Simulation summary

Within GGA-PBEsol, rhombohedral In₂PSb (space group R3m, No. 160) (at p = 1 GPa) is found to have a unit-cell parameter a of 4.339 angstrom, a lattice constant c of 21.39 angstrom, a mass density of 5.461 g/cm3, a mean nearest-neighbour distance of 2.598 angstrom, a shortest In–neighbor distance in the first coordination shell of 2.527 angstrom and a maximum first-shell In–neighbour separation r_max of 2.791 angstrom.